Computed values

gaseous CoOBr2, name: dibromooxocobalt by binary-encounter-Bethe (BEB) theory on Hartree-Fock orbitals with an ωB97M-V threshold (remark: not checked against measurements; its ionization threshold is unsure; Hartree-Fock's electronic state may differ from DFT's) → Maxwellian EII rate coefficient at kT_e = 2 eV 2e-16 m³/s, Maxwellian EII rate coefficient at kT_e = 3 eV 2e-15 m³/s, Maxwellian EII rate coefficient at kT_e = 5 eV 1.4e-14 m³/s, Maxwellian EII rate coefficient at kT_e = 10 eV 7.6e-14 m³/s
gaseous GeHEt2, name: diethylhydridogermanium by binary-encounter-Bethe (BEB) theory on Hartree-Fock orbitals with an ωB97M-V threshold (remark: not checked against measurements) → Maxwellian EII rate coefficient at kT_e = 2 eV 6.8e-16 m³/s, Maxwellian EII rate coefficient at kT_e = 3 eV 4.1e-15 m³/s, Maxwellian EII rate coefficient at kT_e = 5 eV 2.3e-14 m³/s, Maxwellian EII rate coefficient at kT_e = 10 eV 1.1e-13 m³/s